LaAuAl4Si2 [R-3m] by r2SCAN meta-GGA → absorption cross section per unit volume of a small sphere in water from 400 to 700 nm 11 μm²/μm³, absorption cross section per unit volume of a small sphere in water from 700 to 1350 nm 5.8 μm²/μm³
In2 Mg6 N1 [P4/mmm] by r2SCAN meta-GGA → absorption cross section per unit volume of a small sphere in water from 400 to 700 nm 14 μm²/μm³, absorption cross section per unit volume of a small sphere in water from 700 to 1350 nm 4.7 μm²/μm³
Al3 Ga1 La1 [I4mm] by r2SCAN meta-GGA → absorption cross section per unit volume of a small sphere in water from 400 to 700 nm 11 μm²/μm³, absorption cross section per unit volume of a small sphere in water from 700 to 1350 nm 4.2 μm²/μm³
Ge2 La4 N1 [Cmce] by r2SCAN meta-GGA → absorption cross section per unit volume of a small sphere in water from 400 to 700 nm 14 μm²/μm³, absorption cross section per unit volume of a small sphere in water from 700 to 1350 nm 6.0 μm²/μm³